First-principles data

Crystal & Symmetry & System & Functional & Result & experiment \\
\hline
CdPb₅SeTe₅ & P3m1 & biaxially strained by -2.4% in the (0001) plane, cell otherwise fixed & HSE & mean distance to the nearest neighbour 3.118 Å; shortest distance from Pb to its first shell of neighbours 3.066 Å; longest distance from Pb to its first shell of neighbours 3.204 Å & - \\
AsCa & P6₃/mmc & starting from the wurtzite structure & r²SCAN & density 2.869 g/cm³; mean distance to the nearest neighbour 2.934 Å; lattice constant a 5.118 Å; lattice constant c 5.869 Å; shortest distance from Ca to another atom 2.934 Å & - \\
Au₄LiMnZn₂ & P4/mmm & in the unit cell of MnFeAu₄Zn₂ & GGA-PBEsol & calculated band gap 0.00 eV & - \\
Hf₂In₂O₇ & C2/m & in the unit cell of Ga₂Hf₂O₇ & HSE & electron effective mass 0.44 electron masses & - \\
SSc₃ & Cmcm & under uniaxial strain of -1.5% in the [010] direction & GGA-PBEsol & density of states within about 0.2 eV of the Fermi level 0.951 states/eV per atom; energy relative to the unstrained cell 1.410 meV/atom; uniaxial stress, positive in tension -1.279 GPa & - \\
FeO₃Ti & Pm3̄m & - & r²SCAN & density of states within about 0.2 eV of the Fermi level 0.829 states/eV per atom; spin polarisation near the Fermi level 58.42 %; largest spin moment on one atom 3.242 μB & FeO3Ti (R-3): ordered moment = 4 μB (for Fe, approximate, neutron diffraction) \\
K2Al2S3Te & C2 & - & GGA-PBEsol & elastic Debye temperature 225.4 K & - \\
Al₃Ge₂NiY₃ & P6̄2m & - & r²SCAN & density of states within about 0.2 eV of the Fermi level 0.466 states/eV per atom & - \\
S₄ScTl₂Y & P2/m & - & GGA-PBEsol & lowest optical phonon at the zone centre (negative if imaginary) 32.93 cm⁻¹ & - \\
Co₄MnPt & Cmmm & - & PBEsol+DMFT & largest lasting moment of a d shell in the paramagnet 3.605 μB; largest instantaneous moment of a d shell 3.765 μB & - \\
titanite-type CaGe2O5 & C2/c & -2.4% biaxial strain in the (100) plane & GGA-PBEsol & electron effective mass 0.35 electron masses & - \\
PbHg2Se2Te & Immm & on the lattice of PbCd2Se2Te & HSE & calculated band gap 0.00 eV & - \\